First-principles data

Formula, Symmetry, Theory, Energy of formation [eV per atom]
PdRuF7, "P2_1/m, monoclinic", r2SCAN+rVV10, -1.7
Li2BeGe, "P6_3/mmc, hexagonal", r²SCAN, -0.3